DFT results

[TM] MgCd₅Te₆ (No. 146), neutral Teᵢ center, relative to the pure elements, supercell of 24 atoms (remark: doubtful: it includes the strain energy of another functional's geometry): defect formation enthalpy ΔH_f = 1.07 eV
[PBEsol] VWRh₆ (No. 187), neutral Cᵢ center, relative to the pure elements, supercell of 24 atoms: defect formation enthalpy ΔH_f = 1.73 eV
[MACE-MPA-0 (machine-learned potential)] YNi₂SiP (No. 107), neutral Si_{Ni} center, relative to the pure elements, supercell of 25 atoms: defect formation enthalpy ΔH_f = 1.96 eV
[MACE-MPA-0+D3(BJ) (machine-learned potential)] Mg₄SnSiO₈ (No. 12), neutral V_{O} center (next to 3 Mg and 1 Sn), relative to the pure elements, supercell of 28 atoms: defect formation enthalpy ΔH_f = 5.03 eV
[r²SCAN+SOC] In5AlAs4Sb2 (P1), neutral As vacancy (site 4 of 4), 24-atom cell, from the pure elements (remark: doubtful: it includes the strain energy of another functional's geometry): defect formation enthalpy ΔH_f = 3.01 eV
[MACE-MPA-0 (machine-learned potential)] ZrTi₂GeO₈ (No. 8), neutral V_{O} center (site 3 of 8), relative to the pure elements, supercell of 36 atoms: defect formation enthalpy ΔH_f = 4.92 eV
[PBEsol] ScCu₉In₂ (No. 12), neutral V_{Cu} center (site 3 of 3), relative to the pure elements, supercell of 36 atoms: defect formation enthalpy ΔH_f = 1.06 eV
[r²SCAN+SOC] HfSn4S9Se, neutral Se-on-S antisite (site 3 of 9) in a sheet, 30-atom cell, from the pure elements (remark: doubtful: it includes the strain energy of another functional's geometry): defect formation enthalpy ΔH_f = 0.25 eV
[HSE06] In₂STe₂ (No. 43), neutral V_{In} center, relative to the pure elements, supercell of 30 atoms: defect formation enthalpy ΔH_f = 2.39 eV
[SevenNet-l3i5 (machine-learned potential)] Ga4PAsSb2 (R3m), neutral As-on-Ga antisite (next to 3 P and 1 Sb), 32-atom cell, from the pure elements: defect formation enthalpy ΔH_f = 1.44 eV
[HSE06] MgYSc₄Se₈ (No. 160), neutral V_{Sc} center (4-fold site), relative to the pure elements, supercell of 28 atoms (remark: doubtful: it includes the strain energy of another functional's geometry): defect formation enthalpy ΔH_f = 2.71 eV
[r²SCAN+rVV10+SOC] Ca₂MgGa₃Al₄ (No. 115), neutral Mg_{Ca} center, relative to the pure elements, supercell of 30 atoms (remark: doubtful: it includes the strain energy of another functional's geometry): defect formation enthalpy ΔH_f = 2.00 eV
[PET-OMat-S (machine-learned potential)] YAuSi (No. 186), neutral V_{Y} center, relative to the pure elements, supercell of 24 atoms: defect formation enthalpy ΔH_f = 3.52 eV
[r²SCAN+D3(BJ)] RuCu₂O₅ (No. 12), neutral V_{O} center (1-fold site), relative to the pure elements, supercell of 32 atoms: defect formation enthalpy ΔH_f = 2.17 eV
[SCAN] La₂Fe₂GeSi (No. 99), neutral V_{Ge} center, relative to the pure elements, supercell of 24 atoms (remark: doubtful: it includes the strain energy of another functional's geometry): defect formation enthalpy ΔH_f = 4.11 eV
[r2SCAN] NaBaHgBi (No. 216), neutral V_{Hg} center, relative to the pure elements, supercell of 32 atoms: defect formation enthalpy ΔH_f = 0.32 eV
[HSE06] Mg4RhCu3 (P4/mmm), neutral Cu vacancy (site 1 of 3), 32-atom cell, from the pure elements (remark: doubtful: it includes the strain energy of another functional's geometry): defect formation enthalpy ΔH_f = 0.48 eV
[PET-OMat-S+D3(BJ) (machine-learned potential)] TiSn₃S₈ (No. 156), neutral S_{Sn} center (site 3 of 3), relative to the pure elements, supercell of 48 atoms: defect formation enthalpy ΔH_f = 2.72 eV
[r²SCAN+D3(BJ)] Hf₂TaSe₄Te₂ (No. 156), neutral V_{Ta} center, relative to the pure elements, supercell of 36 atoms: defect formation enthalpy ΔH_f = 1.82 eV
[r2SCAN] La3InSn3 (P-1), neutral In vacancy, 28-atom cell, from the pure elements: defect formation enthalpy ΔH_f = 1.01 eV
[r2SCAN] NaPd3Si2 (Imm2), neutral Na vacancy (site 1 of 2), 36-atom cell, from the pure elements: defect formation enthalpy ΔH_f = 1.72 eV
[r²SCAN+SOC] Ti₂IrPtCu₂Al₂ (No. 115), neutral V_{Cu} center (site 1 of 2), relative to the pure elements, supercell of 32 atoms (remark: doubtful: it includes the strain energy of another functional's geometry): defect formation enthalpy ΔH_f = 0.17 eV
[PET-OMat-S (machine-learned potential)] HfCo₂P₂ (No. 164), neutral V_{Hf} center, relative to the pure elements, supercell of 30 atoms: defect formation enthalpy ΔH_f = 3.09 eV
[PET-OMat-S (machine-learned potential)] V₁₅Rh (No. 221), neutral v_{V} center (site 3 of 4), 32-atom supercell, V-rich conditions: defect formation enthalpy ΔH_f = 2.86 eV